{"formula": "CsK2Ag3C6", "sg": "C2/m", "xc": "HSE12", "calculated Eg [eV]": 3.93}
{"formula": "W2IrRh3Al2", "sg": "Cmmm, #65", "xc": "optB88-vdW", "calculated Eg [eV]": 0.00}
{"formula": "C4H6N2Te2Ge", "sg": "Pmmn", "case": "at 1 GPa", "xc": "r2SCAN+D3(BJ)", "remark": "without LO-TO splitting", "top zone-centre optical mode [cm-1]": 3164}
{"formula": "CaEuFe4Si4", "sg": "Cmmm", "case": "-3% biaxial strain in the (010) plane", "xc": "HSE06", "remark": "doubtful", "atomic volume [Å3/atom]": 16.5}
{"formula": "Ba4BiO6", "sg": "R-3c, #167", "xc": "r2SCAN", "lattice constant a [Å]": 10.60, "length of lattice vector c [Å]": 12.97, "theoretical density [g/cm³]": 6.750, "average nearest-neighbor distance ⟨dNN⟩ [Å]": 2.448, "minimum distance from O to its nearest neighbors [Å]": 2.282, "maximum distance from O to its first-shell neighbors [Å]": 2.282}
{"formula": "MoNi5", "sg": "P-62m, #189", "xc": "MACE-MPA-0 (machine-learned potential)", "atomic volume [Å3/atom]": 11.7}
{"formula": "silver aluminum diselenide (AgAlSe2)", "sg": "Pna21, #33", "case": "on the lattice of AgAlS2", "xc": "r2SCAN", "remark": "doubtful: a control may not isolate what it is meant to, or may not be quite as described", "average electron effective mass [mₑ]": 0.23}
{"formula": "OsIn3", "sg": "P42/mnm, #136", "xc": "r2SCAN", "formation energy [eV atom⁻¹]": -0.08}
{"formula": "ordered Hf0.5Zr0.5CuGa", "sg": "P-6m2, #187", "case": "-0.5% uniaxial strain along [0001]", "xc": "r2SCAN", "lattice constant a [Å]": 4.197, "length of lattice vector c [Å]": 12.74, "theoretical density [g/cm³]": 9.162, "average nearest-neighbor distance ⟨dNN⟩ [Å]": 2.571, "minimum distance from Cu to its nearest neighbors [Å]": 2.423, "maximum distance from Cu to its first-shell neighbors [Å]": 2.427}
{"formula": "Ti4CrCN4", "sg": "I4mm, #107", "xc": "HSE06", "calculated Eg [eV]": 0.00}
{"formula": "NpNi2Si2", "sg": "I4/mmm, #139", "case": "+1.5% biaxial strain in the (110) plane", "xc": "HSE06", "atomic volume [Å3/atom]": 15.2}
{"formula": "CdZn7S6Se2", "sg": "P3m1", "xc": "LDA", "direction-averaged hole mass mh (harmonic mean) [mₑ]": 0.371}